Calculated properties

| crystal | symmetry | system | theory | result |
|---|---|---|---|---|
| Ba₃Sr₂Al₅Sn | P-6m2, no. 187 | Ba_Sr⁰ defect, 33-atom simulation cell | r2SCAN | density of states within about 0.4 eV of the Fermi level 0.403 states/eV per atom |
| SrMg2H6 | P-31m | - | TASK | mean electron effective mass 0.55 electron masses |